Computed values

Ni2MnIn in Fm-3m
functional: PBEsol+DMFT at 600 K with a fixed double counting, paramagnetic
energy gap from paramagnetic DMFT: 0.0 eV
largest instantaneous local magnetic moment along one axis from DMFT: 3.80 Bohr magnetons
largest screened local moment along one axis from paramagnetic DMFT: 3.67 Bohr magnetons